r2SCAN+rVV10 run on F2 adsorbed on bare Co(0001), coverage 1.19 per nm², reacted: split into 2 × F (on Co), 1 F-F bond opened finished: shortest interfacial F-Co bond, adsorbate F to substrate Co = 2.00 Å
GGA-PBEsol run on tetragonal (P42/nmc) ZrO2 co-doped with Al on 6.25% and Sc on 6.25% of the cation sites, with compensating vacancies on 3.12% of the O sites, no applied stress, one SQS realization with cell contents Zr28Al2Sc2O62 (remark: the same calculation in r2SCAN+rVV10 missed its lab check; a more distorted form of the stress-free polar phase is lower; the tetragonal cell is distorted, and is tetragonal only on average) finished: energy relative to the polar orthorhombic Pca2_1 phase = -39.2 meV per formula unit
r2SCAN+rVV10 run on α-quartz SiO2(0001) surface with 9.7 geminal OH groups per nm², etch step (*O)2SiF2 + H2S(g) → (*O)SiF2(SH) + *OH (H2S breaking the Si-O back bond), 1.44 nm² surface cell finished: position of the slab's highest filled level prior to reaction, with the vacuum level set to zero = -8.17 eV, pre-reaction lowest unoccupied energy level of the slab with respect to vacuum = -1.95 eV, outward dipole moment of the cell at the TS relative to the unreacted surface = 0.20 e Å
ωB97X-D3(BJ) run on gaseous IrCp(C2Me2)(CO)⁻, doublet, rearranged, anion of: (2-butyne)(carbonyl)(cyclopentadienyl)iridium finished: energy of zero-point vibrations = 4.797 eV
transition-state theory on ωB97M-V//r2SCAN+rVV10 run on amorphous Al2O3 with 7.2 OH per 100 Å² of surface, reaction [C4H10N]* + MoO2Cl2 → Cl* + [C4H10N]MoO2Cl* at a full inhibitor layer of butylamine (bound by BuNH2 + OH* → C4H10N* + H2O; 3.6 per nm²), less one molecule per cell,, in-plane cell area 1.11 nm², pressure of the gas 10 Pa (remark: not checked against measurements; an unconfirmed saddle; one patch of a glass that a learned potential made; other bonds change too; the slab has a lower form; with estimated vibrations) finished: log10 of the rate constant from the adsorbed state in s⁻¹ at 400 °C = 2.9
B2GP-PLYP-D3(BJ)//ωB97X-D3(BJ) run on dissociative electron capture by gaseous CHF2CHF to form the CHF2⁻ anion and neutral CHF, parent molecule: 1,2,2-trifluoroethyl radical (remark: not checked against measurements) finished: minimum energy thermochemically required for the reaction at 0 K = 3.19 eV
PBEsol ΔSCF on r2SCAN+rVV10 geometries run on bare Ru(0001), Al atom (bonded to 3 N, and to 3 Ru of the surface) of intact adsorbed Al(NMe2)3, coverage 0.99 per nm² (remark: its lab check passed, but had no case like this; its calibration, in a metal, may not carry over) finished: Al 2p3/2 core-level binding energy relative to EF (calibrated against one experimental peak) = 73.24 eV
RPBE//rev-vdW-DF2 run on CHCHC* dissociation into CHC* and CH* on Rh(211) finished: activation barrier relative to the adsorbed reactant = 1.25 eV